| Compound | Method | Shortest Cu-Cu distance [Å] |
|---|---|---|
| Σ29 (730)[001] symmetric tilt grain boundary in fcc Cu | r²SCAN | 2.24 |